Computed values

Zr3MnO (Pm-3m, no. 221)
functional: BEEF-vdW
magnetic moment: 0.6 μB per atom